Simulation summary

compound	symmetry	method	remark	energy of mixing from Sn5Se5S and Pb5Se5S in the C2/m structure [meV/atom]
monoclinic SnPb₄Se₅S	C2/m	optB88-vdW	doubtful: it includes the strain energy of another functional's geometry	2.550